- amorphous InGaZnO4 quenched at 3 K/ps, Zn atom (neighbours O at 1.96, 2.09 and 2.18 Å; H at 1.54 Å; nearest metal Ga at 3.07 Å; 1.54 Å from the defect) at interstitial H (charge -1; as H on metal; nearest metals Zn at 1.5 Å, Ga at 2.5 Å, Ga at 2.7 Å, In at 2.9 Å and Ga at 3.0 Å): DFT (r2SCAN) (remark: such values missed their lab check; a learned potential made the glass; usually not the lowest form at this charge; includes a lasting rearrangement of the glass) electric quadrupole interaction constant C_Q(⁶⁷Zn) -36.1 MHz, asymmetry parameter of the nuclear quadrupole interaction 0.67